{"compound": "CdZrNi2", "space_group": "P4/mmm, No. 123", "method": "SevenNet-l3i5 (machine-learned potential)", "VRH shear modulus G [GPa]": 31.50, "Hill-averaged Young's modulus [GPa]": 86.60, "elastic constant C11 [GPa]": 150.0, "elastic constant C12 [GPa]": 120.8, "elastic constant C13 [GPa]": 89.19, "elastic constant C33 [GPa]": 145.3}
{"compound": "Ba2Cd2As2O", "space_group": "I4/mmm, No. 139", "method": "MACE-MPA-0 (machine-learned potential)", "VRH shear modulus G [GPa]": 20.52, "Hill-averaged Young's modulus [GPa]": 53.53, "elastic constant C11 [GPa]": 74.94, "elastic constant C12 [GPa]": 50.93, "elastic constant C13 [GPa]": 22.16, "elastic constant C33 [GPa]": 75.11}
{"compound": "Cu2CrInO4", "space_group": "C2/m, No. 12", "method": "DFT-PBEsol", "remark": "not the ground state", "VRH shear modulus G [GPa]": 44.58, "Hill-averaged Young's modulus [GPa]": 121.8, "ω_max(Γ) of the simulation cell [cm⁻¹]": 714.0, "maximum local spin moment [μ_B]": 2.561, "ν_H": 0.366, "longitudinal acoustic velocity (polycrystalline average) [km/s]": 5.871}
{"compound": "Ga3AlN3P", "space_group": "P3m1, No. 156", "method": "SevenNet-0 (machine-learned potential)", "VRH shear modulus G [GPa]": 45.81, "Hill-averaged Young's modulus [GPa]": 120.7, "elastic constant C11 [GPa]": 155.3, "elastic constant C12 [GPa]": 66.22, "elastic constant C13 [GPa]": 85.24, "elastic constant C33 [GPa]": 232.3}
{"compound": "FePt2Cd", "space_group": "P4/mmm, No. 123", "method": "PET-OMat-S (machine-learned potential)", "VRH shear modulus G [GPa]": 55.81, "Hill-averaged Young's modulus [GPa]": 149.4, "elastic constant C11 [GPa]": 227.5, "elastic constant C12 [GPa]": 89.16, "elastic constant C13 [GPa]": 134.3, "elastic constant C33 [GPa]": 224.3}
{"compound": "Ta2V3Re", "space_group": "R-3m, No. 166", "method": "PET-OMat-S (machine-learned potential)", "VRH shear modulus G [GPa]": 92.82, "Hill-averaged Young's modulus [GPa]": 244.6, "elastic constant C11 [GPa]": 328.1, "elastic constant C12 [GPa]": 152.2, "elastic constant C13 [GPa]": 169.8, "elastic constant C33 [GPa]": 383.5}
{"compound": "HfTeH2", "space_group": "R3m, No. 160", "method": "vdW-DF-cx", "VRH shear modulus G [GPa]": 61.23, "Hill-averaged Young's modulus [GPa]": 152.0, "elastic constant C11 [GPa]": 210.8, "elastic constant C12 [GPa]": 54.81, "elastic constant C13 [GPa]": 33.93}
{"compound": "KNaLiAs", "space_group": "R3m, No. 160", "method": "MACE-MPA-0 (machine-learned potential)", "VRH shear modulus G [GPa]": 9.67, "Hill-averaged Young's modulus [GPa]": 23.89, "elastic constant C11 [GPa]": 44.42, "elastic constant C12 [GPa]": 13.14, "elastic constant C13 [GPa]": 8.59, "elastic constant C33 [GPa]": 12.80}
{"compound": "Sc2HfO", "space_group": "Cmmm, No. 65", "method": "SevenNet-0 (machine-learned potential)", "VRH shear modulus G [GPa]": 26.22, "Hill-averaged Young's modulus [GPa]": 73.71, "ν_H": 0.405, "longitudinal acoustic velocity (polycrystalline average) [km/s]": 4.976, "transverse wave speed c_T in a polycrystalline solid [km/s]": 1.985, "elastic-constant Debye temperature T_D [K]": 256.7}
{"compound": "Ba2PbSrO4", "space_group": "Cmmm, No. 65", "method": "DFT-PBEsol", "VRH shear modulus G [GPa]": 42.23, "Hill-averaged Young's modulus [GPa]": 108.9, "ω_max(Γ) of the simulation cell [cm⁻¹]": 419.7, "ν_H": 0.289, "longitudinal acoustic velocity (polycrystalline average) [km/s]": 4.523, "transverse wave speed c_T in a polycrystalline solid [km/s]": 2.465}
{"compound": "Cs2CoClF5", "space_group": "I4mm, No. 107", "method": "DFT-PBEsol", "remark": "doubtful", "VRH shear modulus G [GPa]": 6.93, "Hill-averaged Young's modulus [GPa]": 17.92, "ω_max(Γ) of the simulation cell [cm⁻¹]": 601.8, "ν_H": 0.293, "longitudinal acoustic velocity (polycrystalline average) [km/s]": 2.418, "transverse wave speed c_T in a polycrystalline solid [km/s]": 1.308}
{"compound": "SrGeAs2O8", "space_group": "C2/m, No. 12", "method": "DFT-PBEsol", "VRH shear modulus G [GPa]": 46.38, "Hill-averaged Young's modulus [GPa]": 113.5, "ν_H": 0.223, "longitudinal acoustic velocity (polycrystalline average) [km/s]": 5.310, "transverse wave speed c_T in a polycrystalline solid [km/s]": 3.170}
{"compound": "Na6OTe2", "space_group": "Fm-3m", "method": "SevenNet-l3i5 (machine-learned potential)", "VRH shear modulus G [GPa]": 12.69, "Hill-averaged Young's modulus [GPa]": 31.75, "elastic constant C11 [GPa]": 42.82, "elastic constant C12 [GPa]": 10.47, "elastic constant C44 [GPa]": 10.78, "ν_H": 0.251}
{"compound": "Nb4CN", "space_group": "C2/m, No. 12", "method": "PET-OMat-S (machine-learned potential)", "VRH shear modulus G [GPa]": 89.24, "Hill-averaged Young's modulus [GPa]": 234.6, "ν_H": 0.315, "longitudinal acoustic velocity (polycrystalline average) [km/s]": 6.516, "transverse wave speed c_T in a polycrystalline solid [km/s]": 3.388, "elastic-constant Debye temperature T_D [K]": 466.6}
{"compound": "MgPbSn2Te4", "space_group": "P2/m, No. 10", "method": "PET-OMAD-S (machine-learned potential)", "VRH shear modulus G [GPa]": 23.16, "Hill-averaged Young's modulus [GPa]": 58.69, "ν_H": 0.267, "longitudinal acoustic velocity (polycrystalline average) [km/s]": 3.306, "transverse wave speed c_T in a polycrystalline solid [km/s]": 1.864, "elastic-constant Debye temperature T_D [K]": 197.6}
{"compound": "LiSr2BiO", "space_group": "P4/mmm", "method": "DFT-PBEsol", "VRH shear modulus G [GPa]": 37.38, "Hill-averaged Young's modulus [GPa]": 89.35, "elastic constant C11 [GPa]": 103.3, "elastic constant C12 [GPa]": 21.77, "elastic constant C13 [GPa]": 30.12, "elastic constant C33 [GPa]": 72.37}
{"compound": "Ti2ZnIn", "space_group": "P4/mmm, No. 123", "method": "PET-MAD-S 1.6 (machine-learned potential)", "VRH shear modulus G [GPa]": 53.75, "Hill-averaged Young's modulus [GPa]": 136.7, "elastic constant C11 [GPa]": 146.8, "elastic constant C12 [GPa]": 57.56, "elastic constant C13 [GPa]": 85.58, "elastic constant C33 [GPa]": 157.1}
{"compound": "ordered CdS0.8Te0.2", "space_group": "P3m1, No. 156", "method": "MACE-MPA-0 (machine-learned potential)", "VRH shear modulus G [GPa]": 13.56, "Hill-averaged Young's modulus [GPa]": 36.94, "elastic constant C11 [GPa]": 61.51, "elastic constant C12 [GPa]": 36.97, "elastic constant C13 [GPa]": 31.77, "elastic constant C33 [GPa]": 77.01}
{"compound": "InGa2Sb2As", "space_group": "Imm2, No. 44", "method": "DFT-PBEsol", "VRH shear modulus G [GPa]": 29.61, "Hill-averaged Young's modulus [GPa]": 74.84, "ν_H": 0.264, "Vickers hardness (empirical model) [GPa]": 4.471, "longitudinal acoustic velocity (polycrystalline average) [km/s]": 4.066, "transverse wave speed c_T in a polycrystalline solid [km/s]": 2.303}
{"compound": "VGeS4", "space_group": "I4_1md, No. 109", "method": "MACE-MPA-0 (machine-learned potential)", "VRH shear modulus G [GPa]": 26.25, "Hill-averaged Young's modulus [GPa]": 69.55, "ω_max(Γ) of the simulation cell [cm⁻¹]": 358.9, "ν_H": 0.325, "longitudinal acoustic velocity (polycrystalline average) [km/s]": 5.232, "transverse wave speed c_T in a polycrystalline solid [km/s]": 2.666}
{"compound": "SrLu2S4", "space_group": "Fd-3m, No. 227", "method": "MACE-MPA-0 (machine-learned potential)", "VRH shear modulus G [GPa]": 13.44, "Hill-averaged Young's modulus [GPa]": 37.42, "elastic constant C11 [GPa]": 67.63, "elastic constant C12 [GPa]": 52.63, "elastic constant C44 [GPa]": 19.86, "ν_H": 0.392}
{"compound": "LaGd2In", "space_group": "P4/mmm, No. 123", "method": "MACE-MPA-0 (machine-learned potential)", "remark": "not the ground state", "VRH shear modulus G [GPa]": 25.31, "Hill-averaged Young's modulus [GPa]": 64.16, "elastic constant C11 [GPa]": 71.34, "elastic constant C12 [GPa]": 23.28, "elastic constant C13 [GPa]": 39.43, "elastic constant C33 [GPa]": 69.83}
{"compound": "PbAg2Se2", "space_group": "P-3m1", "method": "PET-OMAD-S (machine-learned potential)", "VRH shear modulus G [GPa]": 16.85, "Hill-averaged Young's modulus [GPa]": 46.12, "elastic constant C11 [GPa]": 80.01, "elastic constant C12 [GPa]": 47.67, "elastic constant C13 [GPa]": 47.02, "elastic constant C33 [GPa]": 82.04}
{"compound": "Ca3Cd2", "space_group": "P-3m1, No. 164", "method": "PET-MAD-S 1.6 (machine-learned potential)", "VRH shear modulus G [GPa]": 16.38, "Hill-averaged Young's modulus [GPa]": 40.99, "elastic constant C11 [GPa]": 46.91, "elastic constant C12 [GPa]": 18.84, "elastic constant C13 [GPa]": 15.12, "elastic constant C33 [GPa]": 55.46}
{"compound": "ordered Sn0.375Ge0.375Si0.25", "space_group": "P3m1, No. 156", "method": "MACE-MPA-0 (machine-learned potential)", "VRH shear modulus G [GPa]": 23.22, "Hill-averaged Young's modulus [GPa]": 61.48, "elastic constant C11 [GPa]": 91.46, "elastic constant C12 [GPa]": 46.45, "elastic constant C13 [GPa]": 35.87, "elastic constant C33 [GPa]": 104.3}
{"compound": "ordered K0.25Na0.25Li0.5BeP", "space_group": "C2/m, No. 12", "method": "LC-ωPBE", "VRH shear modulus G [GPa]": 44.86, "Hill-averaged Young's modulus [GPa]": 107.3, "ω_max(Γ) of the simulation cell [cm⁻¹]": 715.6, "E_mix (ref. NaLiBe2P2 and KLiBe2P2, both P-3m1) [meV atom⁻¹]": 13.67, "ν_H": 0.196, "longitudinal acoustic velocity (polycrystalline average) [km/s]": 7.648}
{"compound": "Sr2GeSe3", "space_group": "P-3m1, No. 164", "method": "PET-OMat-S (machine-learned potential)", "VRH shear modulus G [GPa]": 27.81, "Hill-averaged Young's modulus [GPa]": 69.10, "elastic constant C11 [GPa]": 76.98, "elastic constant C12 [GPa]": 22.13, "elastic constant C13 [GPa]": 32.20, "elastic constant C33 [GPa]": 76.26}
{"compound": "Ti3Ir2Pd", "space_group": "P4/mmm, No. 123", "method": "SevenNet-0 (machine-learned potential)", "VRH shear modulus G [GPa]": 38.63, "Hill-averaged Young's modulus [GPa]": 108.3, "elastic constant C11 [GPa]": 206.1, "elastic constant C12 [GPa]": 154.3, "elastic constant C13 [GPa]": 171.9, "elastic constant C33 [GPa]": 277.4}
{"compound": "MgZnCdGe3As6", "space_group": "P1", "method": "PET-OMat-S (machine-learned potential)", "VRH shear modulus G [GPa]": 26.18, "Hill-averaged Young's modulus [GPa]": 67.30, "ω_max(Γ) of the simulation cell [cm⁻¹]": 304.0, "E_mix (ref. MgZn2Ge3As6 and MgCd2Ge3As6, both C2) [meV atom⁻¹]": 3.456, "ν_H": 0.285, "longitudinal acoustic velocity (polycrystalline average) [km/s]": 4.275}
{"compound": "YPd2AlGa2", "space_group": "P-3m1, No. 164", "method": "PET-OMat-S (machine-learned potential)", "VRH shear modulus G [GPa]": 33.17, "Hill-averaged Young's modulus [GPa]": 88.97, "elastic constant C11 [GPa]": 172.0, "elastic constant C12 [GPa]": 83.89, "elastic constant C13 [GPa]": 60.99, "elastic constant C33 [GPa]": 112.8}
{"compound": "TiNbWRu", "space_group": "Pmmm, No. 47", "method": "MACE-MPA-0 (machine-learned potential)", "VRH shear modulus G [GPa]": 100.7, "Hill-averaged Young's modulus [GPa]": 263.5, "ν_H": 0.308, "longitudinal acoustic velocity (polycrystalline average) [km/s]": 5.721, "transverse wave speed c_T in a polycrystalline solid [km/s]": 3.011, "elastic-constant Debye temperature T_D [K]": 398.5}
{"compound": "ordered Y2In1.5Ga0.5Se", "space_group": "Pm, No. 6", "method": "PET-OMAD-S (machine-learned potential)", "VRH shear modulus G [GPa]": 41.15, "Hill-averaged Young's modulus [GPa]": 102.7, "ω_max(Γ) of the simulation cell [cm⁻¹]": 231.6, "E_mix (ref. Y2Ga2Se and Y2In2Se, both R-3m) [meV atom⁻¹]": 9.394, "ν_H": 0.247, "longitudinal acoustic velocity (polycrystalline average) [km/s]": 4.372}